Calculated properties

indium nitride, (10$\bar{1}$0)-oriented surface, 12.4 Å thick layer; PBE; ionization potential (IP): 5.14 eV
rhombohedral GaAuTe$_2$ [R3m], (11$\bar{2}$0)-oriented surface, 6.7 Å thick layer; PBEsol; ionization potential (IP): 4.79 eV
monoclinic zirconium dioxide [P2$_1$/c], (001)-oriented surface, 7.8 Å thick layer; LDA; ionization potential (IP): 7.47 eV
2H-WSSe [P6$_3$mc], 2D sheet, 2-layer; rSCAN (remark: doubtful); ionization potential (IP): 4.51 eV
Bi$_4$SeTe$_5$, Vac$_{\mathrm{Te}}^{0}$ (site 1 of 3) in a sheet, 20-atom simulation cell; HSE06+D3(BJ) (remark: doubtful); ionization potential (IP): 5.08 eV
moganite (silica) [C2/c], (001)-oriented surface, 13.7 Å thick layer; AM05; ionization potential (IP): 6.69 eV; vs experimental value: SiO2 (amorphous): ionisation energy 9.4 eV
trigonal Ga$_2$PAs [P3m1], (11$\bar{2}$0)-oriented surface, 3.9 Å thick layer; PBEsol; ionization potential (IP): 5.66 eV
trigonal PtSeTe [P3m1], (11$\bar{2}$0)-oriented surface, 3.9 Å thick layer; r2SCAN; ionization potential (IP): 4.49 eV